Simulation summary

Task: estimate the PBEsol ΔSCF on r2SCAN+rVV10 geometries result for a surface Si atom (bonded to H and 2 Si, and to Ga of the adsorbate; 0.2 Å above the adsorbate-free surface's top heavy atom) beside reacted GaMe3 (split into C2H6Ga (on Si) and CH3 (on Si)) on Si(100)-(2×1), with one H on each dimer atom (coverage 0.85 per nm²) (remark: its lab check passed, but had no case like this; other products may be lower).
Answer: BE(Si 2p3/2) relative to E_vac of the surface prior to adsorption (single-line experimental calibration) 103.96 eV and ΔBE(Si 2p3/2) vs. the substrate peak -0.03 eV